Calculated properties

Bi2SeS2 in R-3m; r2SCAN+rVV10; G: 21 GPa; elastic modulus: 52 GPa
Ti4GeN3 in P63/mmc; DFT-PBEsol; G: 142 GPa; elastic modulus: 352 GPa
Hg3BeSe4 in P-43m; DFT-r2SCAN; G: 20 GPa; elastic modulus: 53 GPa
Sr2Au5Zn5 in Pmmm; DFT-r2SCAN; G: 30 GPa; elastic modulus: 81 GPa
Ba2Sn2Bi in P4/mbm; r2SCAN+rVV10; G: 18 GPa; elastic modulus: 46 GPa
chalcopyrite AgGaSe2 in I-42d; r2SCAN+rVV10; G: 15 GPa; elastic modulus: 41 GPa
GaCrO3 in C2/c; DFT-r2SCAN; G: 80 GPa; elastic modulus: 211 GPa
Fe5Co in P4/mmm; DFT-r2SCAN; G: 82 GPa; elastic modulus: 215 GPa
Dy2O2Te in I4/mmm; DFT-r2SCAN; G: 44 GPa; elastic modulus: 114 GPa
Tb7MnI12 in R-3; DFT-r2SCAN; G: 13 GPa; elastic modulus: 31 GPa
PdV2O6 in P-1; r2SCAN+U; G: 45 GPa; elastic modulus: 113 GPa
MgGa3 in Pm-3m; DFT-r2SCAN; G: 17 GPa; elastic modulus: 46 GPa
Na5ReO6 in C2/m; DFT-r2SCAN; G: 45 GPa; elastic modulus: 110 GPa
ordered MgTe0.8S0.2 in I-4; r2SCAN+rVV10; G: 14 GPa; elastic modulus: 39 GPa
BaSn2 in P-3m1; DFT-r2SCAN; G: 22 GPa; elastic modulus: 55 GPa
Ti2TaCo in P4/mmm; r2SCAN+rVV10; G: 61 GPa; elastic modulus: 163 GPa